We ran PBEsol on a (311)-oriented surface of L12 TiCo3 (5.3 Å thick) and found that its E_vac − E_F is 4.26 eV.
When the (010) surface of YRhGa (space group Pnma) (8.5 Å film) is calculated with r²SCAN, the E_vac − E_F is 3.75 eV.
When a slab cut parallel to the (001) plane of Ca3InGa (approximately 8 Å in thickness, {110}-oriented in the parent tetragonal frame, barium in place of the outermost calcium) is calculated with r²SCAN, the E_vac − E_F is 2.38 eV.
We ran PBEsol on a (110)-oriented surface of MnAuAg (space group I4mm) (11.8 Å thick) and found that its E_vac − E_F is 4.71 eV.
When the (001) surface of ZrNiGe (space group Pnma) (7.3 Å film) is calculated with HISS, the E_vac − E_F is 3.40 eV.
When a (100)-oriented surface of ZrFe4Si2 (space group P42/mnm) (3.4 Å thick) is calculated with PBEsol, the E_vac − E_F is 4.48 eV.
We ran PBEsol on the (100) surface of Pb2Sn2S3Te (space group P-1) (6.9 Å film) (remark: doubtful: the cell's symmetry or starting geometry may have kept it from a lower structure) and found that its E_vac − E_F is 4.74 eV.
We ran r2SCAN+D3(BJ)-ATM on the (11-20) surface of Ti3AgS6 (space group R-3) (5.8 Å film) and found that its E_vac − E_F is 5.00 eV.
We ran r²SCAN on a (110)-oriented surface of CaY2Ru (space group P4/mmm) (7.2 Å thick) and found that its E_vac − E_F is 3.18 eV.
We ran HSE12s on a (100)-oriented surface of Pt8In (space group I4/mmm) (16.8 Å thick) and found that its E_vac − E_F is 5.10 eV.
When the (11-20) surface of SrNiAl2 (space group R3m) (4.2 Å film) is calculated with vdW-DF3-opt1, the E_vac − E_F is 3.72 eV.
We ran PBEsol on a (10-11)-oriented surface of FePt4 (space group R-3m) (9.4 Å thick) and found that its E_vac − E_F is 5.44 eV.